Simulation summary

## hydroxylated monoclinic ZrO2 (-111) facet with 4.5 μ-OH groups per nm², F atom (bonded to Hf; one of 2 alike) of intact adsorbed HfF4, coverage 0.75 per nm²
r²SCAN+rVV10 results
remark: a bond of the surface opens
bond length F-Hf: 1.92 Å
height above the adsorbate-free surface's top heavy atom: 2.9 Å

## reaction Ti(N(CH3)2)3(Cp)* → Ti(N(CH3)2)2(Cp)* + N(CH3)2* on Si-terminated C54-TiSi2(111) precovered with 3.3 N(CH3)2 per nm², 1.82 nm² cell
harmonic transition-state theory on RPBE//rev-vdW-DF2 results
remark: may be too fast, as any rise to the separated fragments isn't counted; the reactant is unbound in this method, so this means little
log10 of the forward rate constant in s⁻¹ (200 °C): -15.7
log10 of the forward rate constant in s⁻¹ (300 °C): -11.1
log10 of the forward rate constant in s⁻¹ (400 °C): -7.8

## clean Mo(110), C atom (bonded to H and 2 C, and to Mo of the surface; C-C 1.43 to 1.45 Å, C-surface Mo 2.20 Å; one of 2 alike) of intact adsorbed SiPh(OMe)3, coverage 0.65 per nm²
r²SCAN ΔSCF on r²SCAN+rVV10 geometries results
remark: its lab check passed, but had no case like this
core-level C 1s binding energy (from the Fermi level, calibrated to one measured line): 283.97 eV

## hydroxylated monoclinic HfO2(-111), with 2.3 terminal OH, 2.3 bridging OH and 2.3 H2O per nm², etch step *Hf + *OH + HF(g) + NH3(g) → *Hf-F + H2O(g) + NH3(g) (HF turning OH into H2O, with NH3 as the proton's relay), 1.31 nm² cell
ωB97M-V//r²SCAN+rVV10 results
remark: not checked against measurements; a higher saddle may lie on the way; the saddle covers only a later part of the step
activation barrier (from the adsorbed state): 0.12 eV

## hexacoordinate site on the (100) face of ScF3, ligand transfer F* + SiCl4 → Cl* + SiFCl3, which hands Cl to a top Sc atom (originally bonded to 6 F), 1.62 nm² cell
ωB97M-V//r²SCAN+rVV10 results
remark: not checked against measurements
adsorption energy before reaction (negative if bound): -0.67 eV
reaction energy (from the separated reactants to the separated products): -0.54 eV
reaction energy (from the separated reactants to the adsorbed products, before desorption): -1.19 eV
desorption energy of the gaseous product: 0.65 eV

## the gas-phase protolysis Ru(CH3)Cp(CO)2 + HCl → Ru(CH3)Cl(CO)2 + CpH
transition-state theory with Eckart tunneling on PBE0-D3(BJ)//ωB97X-D3(BJ) (ωB97X-V for some structures) results
remark: the same calculation in ωB97M-V missed its lab check on rates; part of the path wasn't followed, so the barrier may be higher
log10 of the rate constant in cm³ molecule⁻¹ s⁻¹ (100 °C, high-pressure limit): -29.2
log10 of the rate constant in cm³ molecule⁻¹ s⁻¹ (200 °C, high-pressure limit): -25.7
log10 of the rate constant in cm³ molecule⁻¹ s⁻¹ (300 °C, high-pressure limit): -23.4
log10 of the rate constant in cm³ molecule⁻¹ s⁻¹ (400 °C, high-pressure limit): -21.7

## interstitial O near the interfaces of the HfO2/SiO2/Si(001) structure, 0.8 Å into the Si from interface 1, the upper (001) face of Si against SiO2, bonded to 2 Si at charge 0, bonded to 2 Si at charge -2
TASK results
remark: one site in one model; the defect moves or rebonds away from this site; not converged with the cell's size; its depth differs with its charge; the same calculation in HSE06 missed its lab check
effective correlation energy U (charge -1): -9.10 eV

## reaction Cr(CO)4(NH3)(g) → Cr(CO)3(NH3)(g) + CO(g)
PBE0-D3(BJ)//ωB97X-D3(BJ) results
remark: not checked against measurements
bond dissociation energy at 0 K: 1.63 eV